Ba₅Sr₄Mg (#123) / r²SCAN / average DOS within approximately ±0.2 eV of the Fermi level 1.283 states/eV per atom